Simulation summary

r2SCAN gives Au5Zn (space group #12) a states at the Fermi level of 0.28 per eV per atom.